Calculated properties

Sc2RuAl (space group P4/mmm); DFT-r2SCAN; Drude plasma energy ħΩ_p: 4.53 eV; root mean square (RMS) electron velocity on the Fermi surface: 6.10 ×10⁵ m/s; electrical resistivity times electron MFP: 15.4 ×10⁻¹⁶ Ω m²; smallest intraband plasma frequency: 4.28 eV; plasma frequency along the direction where it is highest: 4.98 eV; electrical resistivity times electron mean free path (ρ·λ) for transport along the best axis: 13.7 ×10⁻¹⁶ Ω m²